Calculated properties

| Formula | Space group | System | Functional | Remark | Result |
|---|---|---|---|---|---|
| reaction TiCp2* → Ti(cyclo[CCHCHCHCH])(Cp)* + H* on N/Ti-terminated TiN(100) | - | - | rev-vdW-DF2 | - | d(C–H) at the transition state for the bond being cleaved 1.51 Å; abs(ν_imag) at the TS, rigid slab 1220 cm⁻¹; net atomic Bader charges summed over the adsorbate in the transition state 0.12 e; ZPE difference between transition state and initial state -0.12 eV |
| Nb3Sb | Pm-3n | crystal structure from r2SCAN | LAK | - | specific Sharvin conductance, (001) plane 0.224 ×10¹⁵ S/m²; specific Sharvin conductance, (110) plane 0.234 ×10¹⁵ S/m²; specific Sharvin conductance, (111) plane 0.243 ×10¹⁵ S/m² |
| surface reaction SiHF2_ads → SiF2_ads + H_ads on single-crystal Rh(211) | - | - | RPBE//rev-vdW-DF2 | not checked against measurements | surface reaction energy ΔE, each adsorbate in its own cell -1.05 eV |
| dissociation of adsorbed SiF3CH3 into adsorbed CH3 and SiF3 on the Si-terminated C54 TiSi2(111) surface | - | - | rev-vdW-DF2 | this method missed its lab check | barrier height from the adsorbed reactant to the transition state 1.60 eV; transition-state energy relative to the gas-phase reactant 1.33 eV |
| Si dangling bond with two C back-bonds and one N back-bond near the nitridated SiO2/4H-SiC(11-20) interface | - | 0.6 Å into the 4H-SiC from interface 2, total charge 0, reaction: Si• + H2 → Si-H + H | r²SCAN+rVV10 | one path at one site in one model; the end was held apart, and is no minimum; the same calculation in HSE06 missed its lab check | energy change from the isolated neutral dangling bond and gaseous H2 to the final state 0.74 eV |
| amorphous In-Zn oxide (In:Zn = 1:3) | - | O atom (bonded to 4 Zn; 3.70 Å from the defect) at an O vacancy (charge +2; the missing O was bonded to 1 In and 3 Zn; nearest metals Zn at 1.7 Å, In at 2.0 Å, Zn at 2.6 Å, Zn at 3.1 Å and Zn at 3.2 Å) | DFT-r2SCAN | such values missed their lab check; a learned potential made the glass | ¹⁷O C_Q 2.90 MHz; asymmetry parameter η of the electric field gradient tensor 0.68 |
| isolated system of one neutral copper atom and one neutral gallium atom | - | vs. E_cm, classical scattering on the repulsive part of V(r), lowest state found | scalar-relativistic r²SCAN | not checked against measurements | diffusion cross-section Q⁽¹⁾ at E = 100 eV 3.57 Å²; diffusion cross-section Q⁽¹⁾ at E = 300 eV 2.27 Å²; diffusion cross-section Q⁽¹⁾ at E = 1000 eV 1.22 Å²; diffusion cross-section Q⁽¹⁾ at E = 3000 eV 0.616 Å² |
| Sn-substituted rutile TiO2 (1 Sn_Ti per 8-f.u. cell) | - | pseudomorphic (110) film on MoO2, Cm symmetry, referred to the ideal rutile axes with a ≤ b | DFT-PBEsol | the same calculation in r2SCAN+rVV10 missed its lab check; the cell is polar, so this may be a frozen ferroelectric's response; r2SCAN+rVV10 missed a lab check of how strain shifts anatase's soft mode; undoped rutile TiO2 comes out much too soft | soft-mode frequency along the a axis 66 cm⁻¹; frequency of the b-polarised soft phonon 66 cm⁻¹; polar soft-mode frequency ω_SM along c 134 cm⁻¹; soft-mode fraction of the ionic dielectric constant along a 0.24; relative weight of the soft mode in the phonon part of the permittivity (E ∥ b) 0.24; soft-mode fraction of the ionic dielectric constant along c 0.28 |
| aqueous cleavage of the Si-O bond of Si(OSi(OH)3)2F-OSi(OH)3 (a cluster model of SiO2) by water (helped by H3PO4) | - | 3 extra explicit H2O, [etchant] = 1 M, associative pathway | ωB97M-V/C-PCM//B3LYP-D4 | this method missed its lab check; in ωB97M-V/SMD it lies below a neighboring minimum, so is no barrier from that side | ΔG of TS1 for Si-O bond formation at 25 °C with respect to the separate reactants 50.9 kJ mol⁻¹; Gibbs free energy of the second transition state (H transfer) relative to the separated reactants at 25 °C 59.6 kJ mol⁻¹; TS3 free energy referenced to the free reactants (H transfer, 25 °C) 61.0 kJ mol⁻¹ |
| Ni2Al3 | P-3m1 | random distribution of interstitial oxygen, 12.0 per 100 host sites, initial site from a DFT search | DFT-PBEsol | the interstitials may not be on their most stable site; many interstitials left their starting site; not fully relaxed | minimum O–O nearest-neighbor distance 2.45 Å; minimum O–Ni nearest-neighbor distance 1.92 Å; minimum O–Al nearest-neighbor distance 1.74 Å; minimum Ni–Ni nearest-neighbor distance 2.37 Å; minimum Ni–Al nearest-neighbor distance 2.23 Å; minimum Al–Al nearest-neighbor distance 2.57 Å |
| bare Mo(110) slab | - | reaction Mo(NMe2)4 → Mo(NMe2)3* + NMe2* (Mo(NMe2)4 = tetrakis(dimethylamido)molybdenum) at a full inhibitor layer of butanethiol (bound by BuSH → C4H9S* + ½ H2; 5.9 per nm²), less one molecule per cell,, lateral cell area: 1.54 nm² | r²SCAN+rVV10 | not checked against measurements; from a constrained structure, not a true saddle; its electronic state is in doubt | activation barrier relative to the adsorbed state 6.13 eV |
| amorphous In-Ga-Zn oxide (In:Ga:Zn = 1:1:2) | - | Ga atom (bonded to 4 O at 1.82 to 1.89 Å), defect-free, quenched sample 5 | HSE06 on r²SCAN geometries | such values missed their lab check; a learned potential made the glass | ⁷¹Ga C_Q 17.6 MHz |